scalar-relativistic MP2 gives an isolated pair of neutral Ba and Hg atoms (lowest electronic state found, relative to the separate atoms) (remark: not checked against measurements) an energy relative to the separated atoms at R = 3 Å of 0.450 eV, an energy relative to the separated atoms at R = 3.25 Å of 0.125 eV and an energy relative to the separated atoms at R = 3.5 Å of -0.016 eV.